According to r2SCAN meta-GGA, an In atom (with a share of the trapped electrons; neighbours O at 2.16, 2.19 and 2.21 Å; nearest metal Zn at 2.99 Å; 2.16 Å from the defect) at an O vacancy holding one H (charge -1; as H on metal; the missing O was bonded to 1 In, 1 Ga and 2 Zn; nearest metals Ga at 1.9 Å, Zn at 2.0 Å, In at 2.2 Å, Zn at 2.7 Å and Ga at 3.5 Å) in InGaZnO₄ in a low-density amorphous state at 5.53 g/cm³ (remark: such values missed their lab check, which had only other elements; a learned potential made the glass; it may ionize in a larger cell; metals trap two of the electrons, and in HSE06 such forms are almost never as stable as charge +1) has a ¹¹⁵In quadrupolar coupling constant C_Q of -162 MHz and a ηQ of 0.80.